B2Ba2CoO6 (space group C2/m, monoclinic) was studied in r²SCAN+U, where its second-order elastic constant C44 equals 11.6 GPa, its second-order elastic constant C55 equals 22.6 GPa, its second-order elastic constant C66 equals 65.0 GPa, its second-order elastic constant C15 equals -7.8 GPa, its second-order elastic constant C25 equals 10.5 GPa and its second-order elastic constant C35 equals -2.3 GPa.
Al5CuSe8 (space group C2, monoclinic) was studied in DFT (r2SCAN), where its second-order elastic constant C46 equals 0.2 GPa.
Within r²SCAN+U, Cr2O7Zn2 (space group Cm, monoclinic) is found to have a second-order elastic constant C46 of -2.7 GPa.
Within DFT (r2SCAN), Ca5Ga2Sn (space group I4/mcm, tetragonal) is found to have a second-order elastic constant C11 of 56.9 GPa, a second-order elastic constant C12 of 21.2 GPa, a second-order elastic constant C13 of 26.0 GPa, a second-order elastic constant C33 of 43.6 GPa, a second-order elastic constant C44 of 26.0 GPa and a second-order elastic constant C66 of 34.5 GPa.
Within DFT (r2SCAN), Mg2Pt2Zn (space group Immm) is found to have a second-order elastic constant C11 of 205 GPa, a second-order elastic constant C12 of 114 GPa, a second-order elastic constant C13 of 67.6 GPa, a second-order elastic constant C22 of 270 GPa, a second-order elastic constant C23 of 57.1 GPa and a second-order elastic constant C33 of 140 GPa.
Within r²SCAN+rVV10, In5Te6 (space group C2/m) is found to have a second-order elastic constant C11 of 70.4 GPa, a second-order elastic constant C12 of 27.1 GPa, a second-order elastic constant C13 of 29.7 GPa, a second-order elastic constant C22 of 77.7 GPa, a second-order elastic constant C23 of 30.9 GPa and a second-order elastic constant C33 of 69.9 GPa.
Sc3RhGa2 (space group P4/mmm) was studied in DFT (r2SCAN), where its second-order elastic constant C11 equals 126 GPa, its second-order elastic constant C12 equals 96.6 GPa, its second-order elastic constant C13 equals 86.5 GPa, its second-order elastic constant C33 equals 121 GPa, its second-order elastic constant C44 equals 65.4 GPa and its second-order elastic constant C66 equals 69.4 GPa.
Within DFT (r2SCAN), B4MnPr (space group Pbam, orthorhombic) is found to have a second-order elastic constant C11 of 440 GPa, a second-order elastic constant C12 of 37.9 GPa, a second-order elastic constant C13 of 72.2 GPa, a second-order elastic constant C22 of 426 GPa, a second-order elastic constant C23 of 69.9 GPa and a second-order elastic constant C33 of 275 GPa.
Ti6C3N2 (space group C2/m) was studied in DFT (r2SCAN), where its second-order elastic constant C44 equals 170 GPa, its second-order elastic constant C55 equals 177 GPa, its second-order elastic constant C66 equals 167 GPa, its second-order elastic constant C15 equals -0.8 GPa, its second-order elastic constant C25 equals 5.4 GPa and its second-order elastic constant C35 equals -0.4 GPa.
Cl3S8Sb (space group P-1, triclinic) was studied in r²SCAN+rVV10, where its second-order elastic constant C45 equals 0.1 GPa, its second-order elastic constant C46 equals 0.2 GPa and its second-order elastic constant C56 equals 0.8 GPa.
NZr4 (space group Pm-3m, cubic) was studied in DFT (r2SCAN), where its second-order elastic constant C11 equals 208 GPa, its second-order elastic constant C12 equals 102 GPa and its second-order elastic constant C44 equals 89.8 GPa.
Within DFT (r2SCAN), Mg2Si (space group Pnma, orthorhombic) is found to have a second-order elastic constant C11 of 111 GPa, a second-order elastic constant C12 of 25.7 GPa, a second-order elastic constant C13 of 25.6 GPa, a second-order elastic constant C22 of 124 GPa, a second-order elastic constant C23 of 32.9 GPa and a second-order elastic constant C33 of 139 GPa.
TlCu2Te2 (space group I4/mmm) was studied in DFT (r2SCAN), where its second-order elastic constant C11 equals 64.3 GPa, its second-order elastic constant C12 equals 22.5 GPa, its second-order elastic constant C13 equals 24.0 GPa, its second-order elastic constant C33 equals 52.9 GPa, its second-order elastic constant C44 equals 14.1 GPa and its second-order elastic constant C66 equals 7.6 GPa.
AuFe2Rh (space group P4/mmm, tetragonal) was studied in DFT (r2SCAN), where its second-order elastic constant C11 equals 240 GPa, its second-order elastic constant C12 equals 173 GPa, its second-order elastic constant C13 equals 149 GPa, its second-order elastic constant C33 equals 269 GPa, its second-order elastic constant C44 equals 97.8 GPa and its second-order elastic constant C66 equals 116 GPa.
HfS4Te (space group C2/m, monoclinic) was studied in r²SCAN+rVV10, where its second-order elastic constant C11 equals 38.7 GPa, its second-order elastic constant C12 equals 9.9 GPa, its second-order elastic constant C13 equals 31.4 GPa, its second-order elastic constant C22 equals 131 GPa, its second-order elastic constant C23 equals 27.0 GPa and its second-order elastic constant C33 equals 89.3 GPa.
Within DFT (r2SCAN), TaW (space group Cmmm, orthorhombic) is found to have a second-order elastic constant C11 of 366 GPa, a second-order elastic constant C12 of 192 GPa, a second-order elastic constant C13 of 211 GPa, a second-order elastic constant C22 of 350 GPa, a second-order elastic constant C23 of 206 GPa and a second-order elastic constant C33 of 377 GPa.